DFT results

Ge- and Ti-codoped o-ZrO2 (Pca2₁), Ge at 3.12% and Ti at 3.12% of the cation sublattice, σ = 0, one Zr30GeTiO64 SQS supercell, coherent polarization reversal with polar/spacer layer exchange / r2SCAN+rVV10 (remark: not checked against measurements) / polarisation switching barrier: 24.3 meV per formula unit / ΔE(reversed − initial), same dopant site occupancy: -0.3 meV per formula unit / Ps along c (ΔP/2): 47.6 μC/cm2
alpha-quartz SiO2, Na_{i}-Hf_{Si} complex, charge 0, spin 1/2, about C1 symmetry, nucleus: Si with 4 O at 1.58 to 1.64 Å, 3.52 Å from the atom with the most spin / PBEsol on HSE06 geometries (remark: this charge is never the stable one) / atomic spin population (Voronoi partitioning): 0.006 electrons